* PtIrNiHf (Pmmm): r2SCAN meta-GGA optical reflectivity R at 450 nm 60 %, optical reflectivity R at 550 nm 53 %, optical reflectivity R at 633 nm 53 %, optical reflectivity R at 650 nm 53 %